Calculated properties

Al₁₀CoMo (space group #148), uniaxial strain ε = -1% along [11̄00]
functional: EAM (force field)
energy relative to the unstrained cell: 0.519 meV/atom
uniaxial stress, positive in tension: -1.034 GPa

PbSn₃S₂Se₂, 2D sheet, under an in-plane biaxial strain of +1.5%
functional: DFT-PBEsol
energy relative to the unstrained cell: 3.066 meV/atom
mean in-plane stress, positive in tension: 0.826 N/m

ordered ZnS₀.₅Se₀.₅ (space group #156), uniaxial strain ε = +3% along [112̄0]
functional: Stillinger-Weber (force field)
energy relative to the unstrained cell: 5.059 meV/atom
uniaxial stress, positive in tension: 2.580 GPa

defect chalcopyrite Ga₂HgSe₄, -1% (110) biaxial strain
functional: PET-MAD-S 1.6 (machine-learned potential)
energy relative to the unstrained cell: 1.213 meV/atom
mean in-plane stress, positive in tension: -0.772 GPa

V₂Se₈I (space group #97), uniaxial strain ε = -1.5% along [110]
functional: PET-MAD-S 1.6 (machine-learned potential)
energy relative to the unstrained cell: 0.507 meV/atom
uniaxial stress, positive in tension: -0.403 GPa

gamma-In₂S₃, -2% (0001) biaxial strain
functional: PBE+D3(BJ)
energy relative to the unstrained cell: 8.225 meV/atom
mean in-plane stress, positive in tension: -2.946 GPa

ordered InTe₀.₅Se₀.₅, 2D sheet, under an in-plane biaxial strain of -2%
functional: PET-OMat-S (machine-learned potential)
energy relative to the unstrained cell: 5.816 meV/atom
mean in-plane stress, positive in tension: -1.222 N/m

GeSi₆C (space group #6), uniaxial ε_[010] = +2.4%, ε_⊥ = 0
functional: MACE-MPA-0 (machine-learned potential)
energy relative to the unstrained cell: 3.419 meV/atom
uniaxial stress, positive in tension: 2.577 GPa

GeSi₂O₆ (space group #21), uniaxial strain ε = +1% along [001]
functional: rigid-ion Morse (force field)
energy relative to the unstrained cell: 0.406 meV/atom
uniaxial stress, positive in tension: 0.893 GPa

Si₇Ge₄Sn₃ (space group #8), +1.2% (010) biaxial strain
functional: GFN1-xTB (tight binding)
energy relative to the unstrained cell: 2.922 meV/atom
mean in-plane stress, positive in tension: 1.587 GPa

fluorite-type CoSi₂, strained +2.25% in shear between [110] and [001]
functional: GFN1-xTB (tight binding)
energy relative to the unstrained cell: 1.279 meV/atom
shear stress: 1.254 GPa

ordered Sn₀.₂₅Si₀.₂₅Ge₀.₅ (space group #8), -1% (100) biaxial strain
functional: DFT-PBEsol
energy relative to the unstrained cell: 2.437 meV/atom
mean in-plane stress, positive in tension: -1.493 GPa

Ru3RhCo2Al6 (space group Cmmm), +0.8% biaxial strain in the (001) plane
functional: PET-OMat-S (machine-learned potential)
energy relative to the unstrained cell: 1.717 meV/atom
mean in-plane stress, positive in tension: 2.633 GPa

CoNiTi2O6 (space group R3), +6.75% shear strain between [1-100] and [11-20]
functional: MACE-MPA-0 (machine-learned potential)
energy relative to the unstrained cell: 11.68 meV/atom
shear stress: 5.314 GPa

CdMgSTe (space group #156), +3% biaxial strain in (0001), no Poisson relaxation
functional: DFT-PBE
energy relative to the unstrained cell: 13.73 meV/atom
mean in-plane stress, positive in tension: 2.457 GPa

TaBiCs₄F₁₂ (space group #164), uniaxial strain ε = -1% along [11̄00]
functional: DFT-PBE
energy relative to the unstrained cell: 0.264 meV/atom
uniaxial stress, positive in tension: -0.192 GPa

alpha-VNaO₃ (space group #15), +2% biaxial strain in (001), no Poisson relaxation
functional: DFT-PBE
energy relative to the unstrained cell: 1.554 meV/atom
mean in-plane stress, positive in tension: 1.096 GPa

Ga3PAs2 (space group P3m1), -1% uniaxial strain along [1-100]
functional: GFN1-xTB (tight binding)
energy relative to the unstrained cell: 0.651 meV/atom
uniaxial stress, positive in tension: -0.900 GPa

zinc-blende AlAs (space group #216), -4.5% biaxial strain in (001), no Poisson relaxation
functional: DFT (r2SCAN)
energy relative to the unstrained cell: 55.41 meV/atom
mean in-plane stress, positive in tension: -9.423 GPa

Ni₂Co₃Si₁₀ (space group #12), strained +4.5% in shear between [100] and [010]
functional: MACE-MPA-0 (machine-learned potential)
energy relative to the unstrained cell: 4.111 meV/atom
shear stress: 2.239 GPa

ordered SnS₁.₅Se₀.₅, 2D sheet, uniaxial strain of +1.5% parallel to the shortest primitive vector
functional: DFT (LDA)
energy relative to the unstrained cell: 1.927 meV/atom
uniaxial stress, positive in tension: 1.047 N/m

tetragonal CaTiO3 (space group I4/mcm), +1.2% biaxial strain in the (001) plane
functional: DFT (r2SCAN)
energy relative to the unstrained cell: 2.962 meV/atom
mean in-plane stress, positive in tension: 3.812 GPa

Sn2Si3Ge5 (space group R3m), -0.75% uniaxial strain along [0001]
functional: DFT-PBE
energy relative to the unstrained cell: 0.537 meV/atom
uniaxial stress, positive in tension: -0.895 GPa

Pb₆SSe₂Te₃ (space group #12), +3.6% biaxial strain in (001), no Poisson relaxation
functional: PET-OMAD-S (machine-learned potential)
energy relative to the unstrained cell: 21.74 meV/atom
mean in-plane stress, positive in tension: 3.006 GPa